First-principles data

Task: estimate the DFT-PBE result for Ba2 La1 Nb1 O6 (C2/m) (under biaxial strain of +2% in the (100) plane, other dimensions fixed).
Answer: ⟨d_NN⟩ 2.224 Å, minimum distance from Ba to its nearest neighbors 2.802 Å and distance from Ba to its farthest first-shell neighbor 2.903 Å